WIrCoCu (F-43m) by MACE-MPA-0 (machine-learned potential) (remark: without LO-TO splitting) -> highest-frequency Γ mode without LO–TO splitting 181 cm-1